Q: What does PBE0 give for a neutral P vacancy in Al2SbP in P-4m2 (32-atom cell)?
A: The net spin moment of the cell is 1 μB and the largest spin moment on one atom is 0.049 μB.

Q: What does DFT (r2SCAN) give for a neutral vacancy on the La sublattice (VLa) in LaPt3Si in Pm, #6 (vs. pure elements, 30 atoms/cell)?
A: The formation energy is 4.52 eV.

Task: estimate the DFT (PBE) result for Br substituting for S (next to 4 Hg) in Hg2ZnS2Se in P3m1 (25% Br).
Answer: lattice constant a 4.168 Å, lattice constant c 10.92 Å, mean distance from the doped site to its 4 nearest neighbours 2.973 Å and change in volume per atom 6.013 %

Task: estimate the DFT (PBE) result for WMo2C3(11-20) in P-6m2, #187 (5.8 Å thick film) (remark: doubtful: it includes the strain energy of another functional's geometry).
Answer: surface energy 3.60 J/m2